Computed values

r²SCAN+rVV10 gives CdInPSe (space group Pmn2_1) a density of 5.21 g/cm³, an energy above competing phases of 14 meV/atom and a cohesive energy of 3.08 eV/atom.
r²SCAN gives L12 HfIr3 a density of 20.52 g/cm³, an energy above competing phases of -132 meV/atom, a cohesive energy of 7.80 eV/atom and a states at Fermi level of 0.65 per eV per atom.
r²SCAN predicts that Ga2O7Zn4 (space group P6_3/mmc) has a density of 5.87 g/cm³, an energy above competing phases of 63 meV/atom and a cohesive energy of 4.20 eV/atom.
r²SCAN gives Mn4NbTi5 (space group P4/mmm) a density of 6.36 g/cm³, an energy above competing phases of 19 meV/atom, a cohesive energy of 4.36 eV/atom and a states at Fermi level of 0.86 per eV per atom.
r²SCAN+rVV10 gives chalcopyrite AgInS2 a density of 4.91 g/cm³, an energy above competing phases of -10 meV/atom and a cohesive energy of 3.55 eV/atom. Experiment gives AgInS2 (I-42d) a density of 4.97 g/cm³ (chalcopyrite).
r²SCAN+rVV10 predicts that Hg2TeY (space group Cmcm) has a density of 9.89 g/cm³, an energy above competing phases of 1 meV/atom, a cohesive energy of 2.94 eV/atom and a states at Fermi level of 0.48 per eV per atom.
r²SCAN+U gives Bi2MgMnO6 (space group P2_1/c) a density of 8.44 g/cm³ and an energy above competing phases of 18 meV/atom.
r²SCAN gives Gd2P2Pd (space group P6_3/mmc) a density of 7.60 g/cm³, an energy above competing phases of 5 meV/atom, a cohesive energy of 5.31 eV/atom and a states at Fermi level of 0.23 per eV per atom.
r²SCAN predicts that AlB8Nb3 (space group P6/mmm) has a density of 5.97 g/cm³, an energy above competing phases of 43 meV/atom, a cohesive energy of 6.61 eV/atom and a states at Fermi level of 0.27 per eV per atom.
r²SCAN predicts that As2TiZr (space group P6_3mc) has a density of 6.35 g/cm³, an energy above competing phases of 9 meV/atom, a cohesive energy of 5.22 eV/atom and a states at Fermi level of 0.41 per eV per atom.
r²SCAN+rVV10 gives Al7As8In (space group F-43m) a density of 4.02 g/cm³, an energy above competing phases of 8 meV/atom and a cohesive energy of 3.90 eV/atom.
r²SCAN+U predicts that CaCuO8P2Sr (space group Cm) has a density of 3.59 g/cm³ and an energy above competing phases of 11 meV/atom.